Calculated properties

- NiCuSn in P3m1, #156: r²SCAN formation energy from the elements 0.17 eV per atom
- ScVCl₆ in P3̄1m, #162: PBE+D3(BJ) formation energy from the elements -1.74 eV per atom
- ordered GeHf₀.₅Zr₀.₅O₃ in P4/mmm, #123: MACE-MPA-0 (machine-learned potential) formation energy from the elements -2.20 eV per atom
- Al4NbC4 in P-3m1: SevenNet-0 (machine-learned potential) formation energy from the elements -0.22 eV per atom
- ordered Ru₂Ge₀.₅Si₀.₅ in P6̄m2, #187: GGA-PBE formation energy from the elements -0.02 eV per atom
- Hf3CN2 in I4/mmm: WC (remark: doubtful: it includes the strain energy of another functional's geometry) formation energy from the elements -1.68 eV per atom
- WSSe in R3m, #160: r²SCAN (remark: doubtful: it includes the strain energy of another functional's geometry) formation energy from the elements -0.76 eV per atom
- GeSb₂Se₂Te₂ in I4̄m2, #119: LDA formation energy from the elements -0.06 eV per atom
- ZrNbCSi in R3m, #160: r²SCAN formation energy from the elements -0.62 eV per atom
- CdSb in P4/mmm, #123: PET-OMat-S (machine-learned potential) formation energy from the elements 0.07 eV per atom; vs observed: CdSb (Pbca): formation enthalpy = -14.4 kJ/mol (298 K)
- Y₃TlZnP₄ in P4̄3m, #215: GGA-PBE formation energy from the elements -0.83 eV per atom
- ordered PbS₀.₂₅Se₀.₂₅Te₀.₅ in Pmm2, #25: r²SCAN (remark: doubtful: it includes the strain energy of another functional's geometry) formation energy from the elements -0.57 eV per atom